Computed values

ZrHfO<sub>4</sub> (No. 2), arsenic at the hafnium position, chemically ordered alloy; r²SCAN; d<sub>NN</sub>(As–O) at q = +1 1.81 angstrom; displacement of As from the lattice site in charge state +1 0.27 angstrom; d<sub>NN</sub>(As–O) at q = -1 1.84 angstrom; displacement of As from the lattice site in charge state -1 0.36 angstrom